According to HSE06, Ti4MgCaO10 [#38] (under uniaxial strain of -0.5% in the [001] direction) (remark: doubtful) has an electron effective mass of 1.26 m_e.
At the N12 level, VO [#216] (remark: not the ground state; doubtful) shows an energy relative to the R-3m structure of 146.7 meV/atom.
According to DD-r2SCANH, wurtzite ZnS [P63mc] (+3.6% shear strain between [1-100] and [11-20]) has a calculated band gap of 3.72 eV. When unstrained ZnS (2H, P63mc) is measured, the band gap is 3.91 eV (2 K, gap at Gamma).
At the PET-OMat-S (machine-learned potential) level, RhHf3 [#63] shows a formation energy of -0.37 eV/atom.
At the PBEsol level, RhCaCl6 [#148] (+3.38% shear, axes [0001] and [11-20]) shows a density of states within about 0.2 eV of the Fermi level of 0.744 states/eV per atom, an energy relative to the unstrained cell of 1.519 meV/atom and a shear stress of 0.631 GPa.
According to HSE06, Ti3Zr3C2N4 [#25] (under uniaxial strain of +2.4% in the [010] direction) has a density of states within about 0.4 eV of the Fermi level of 0.262 states/eV per atom.
According to PBEsol, Sr2HgGe [P4/mmm] (P4/mmm order with 67% unlike pairs) has a formation energy of -0.55 eV/atom.
At the MACE-MPA-0 (machine-learned potential) level, Hg2GeTe4 [#82] (remark: without LO-TO splitting) shows a highest zone-center phonon of 182 cm-1.
According to HSEsol, Al4CuPtEu2 [#38] has a volume of 20.6 Å³/atom.
According to PET-OMAD-S (machine-learned potential), Al6WNb [#65] has a volume of 15.2 Å³/atom.
According to rev-vdW-DF2, Ga7InSe7S [#156] (at p = 3 GPa) has a volume of 23.2 Å³/atom.
At the HSE06 level, B-type Sc2O3 shows a lattice constant a of 13.23 Å, a lattice constant b of 3.189 Å, a lattice constant c of 7.982 Å, a density of 4.151 g/cm³, a mean distance to the nearest neighbour of 2.068 Å and a β of the conventional cell of 100.6 °. Experimentally, Sc2O3 (C2/m) has a density of 4.163 g/cm³ (monoclinic).
According to MACE-MPA-0+D3(BJ) (machine-learned potential), N [#2] (under uniaxial strain of -1.5% in the [010] direction) has an energy relative to the unstrained cell of 0.023 meV/atom and a uniaxial stress, positive in tension of 0.001 GPa.
At the r2SCAN+rVV10 level, PtSeTe [P3m1] shows a volume of 22.7 Å³/atom.
At the r2SCAN level, Al6CoWNb [#3] shows a density of states within about 0.2 eV of the Fermi level of 0.468 states/eV per atom.
At the r2SCAN+rVV10 level, Ti2SnCaO6 [#99] shows a volume of 12.3 Å³/atom.
At the PBEsol level, AlPu3 [#99] shows a density of states within about 0.4 eV of the Fermi level of 2.464 states/eV per atom and a largest spin moment on one atom of 3.556 μB.
At the HLE17 level, C26H10F2N4S2 [P-1] (at 4 GPa) (remark: doubtful) shows an electron effective mass of 0.98 m_e.
At the PBEsol+DMFT level, AlCr2TiC2 [#194] (at p = 10 GPa) shows a largest lasting moment of a d shell in the paramagnet of 0.439 μB, a largest instantaneous moment of a d shell of 1.934 μB and a mass enhancement of the quasiparticles of 1.420.
According to rev-vdW-DF2, SeO2 [#26] (+2% biaxial strain parallel to (010), zero out-of-plane strain) (remark: doubtful: it relaxed to a cell whose proportions differ from the given one's by over 8%) has a calculated smallest direct gap of 3.432 eV.
According to HSE06, Lu6Se5 [#12] has a calculated band gap of 0.00 eV.
At the HSEsol level, PdHfSb [#189] (+1% equibiaxial strain in (0001)) shows a density of states within about 0.2 eV of the Fermi level of 0.640 states/eV per atom.
According to PBEsol, Au6PdCr [#12] has a density of states within about 0.2 eV of the Fermi level of 0.450 states/eV per atom, a spin polarisation near the Fermi level of 16.40 % and a largest spin moment on one atom of 3.511 μB.
At the CHGNet 0.3.0 (machine-learned potential) level, Zn2Be2MgS5 [#160] (R3m atomic arrangement with 30% mixed pairs) shows a volume of 18.3 Å³/atom.
At the rev-vdW-DF2 level, CuO [#154] (remark: doubtful: the cell is unstable against strain in DFT) shows an elastic constant C11 of 20.13 GPa, an elastic constant C12 of 275.5 GPa, an elastic constant C13 of 101.2 GPa, an elastic constant C33 of 205.2 GPa and an elastic constant C44 of -52.11 GPa.
According to EAM (force field), Cu2MoZr5 [#139] (remark: doubtful: it relaxed to a cell whose proportions differ from the given one's by over 8%) has a shear modulus (Hill average) of 36.99 GPa, a Young's modulus (Hill average) of 101.3 GPa, an elastic constant C11 of 197.7 GPa, an elastic constant C12 of 74.03 GPa, an elastic constant C13 of 125.2 GPa and an elastic constant C33 of 130.5 GPa.
At the HSE06 level, NaZnBiSb [I4/mmm] shows a calculated band gap of 0.00 eV.
At the r2SCAN+rVV10 level, CdZnGa2La2 [#164] shows a calculated band gap of 0.00 eV.
At the r2SCAN level, Ge7Si4C3 [#160] (+2.4% biaxial strain parallel to (0001), zero out-of-plane strain) shows a density of states within about 0.4 eV of the Fermi level of 0.064 states/eV per atom, an energy relative to the unstrained cell of 13.86 meV/atom and a mean in-plane stress, positive in tension of 5.211 GPa.
According to HSE06, AgNiCr2 [#123] has a calculated band gap of 0.00 eV.
At the AM05 level, ZrK2PoO6 [#225] shows a shear modulus (Hill average) of 91.87 GPa, a Young's modulus (Hill average) of 217.5 GPa, an elastic constant C11 of 293.7 GPa, an elastic constant C12 of 25.05 GPa, an elastic constant C44 of 70.94 GPa and a Poisson's ratio (Hill average) of 0.184.
According to PBEsol, Zr27O49 [#156] (+0.8% equibiaxial strain in (11-20)) has an energy relative to the unstrained cell of 1.539 meV/atom and a mean in-plane stress, positive in tension of 2.686 GPa.